With r2SCAN on HSE06 geometries, we obtain for Fe in an interstitial position in zincblende GeSi (an ordered alloy, charge 0, spin 1, about Td symmetry, nucleus: Si with 4 Ge at 2.40 Å, 6.05 Å from the atom with the most spin, mean of 12 alike) (remark: the isotropic part lacks core polarization) a ²⁹Si isotropic hyperfine coupling constant of 0.66 MHz and an anisotropic ²⁹Si hyperfine constant b (A∥ = a + 2b) of 0.00 MHz.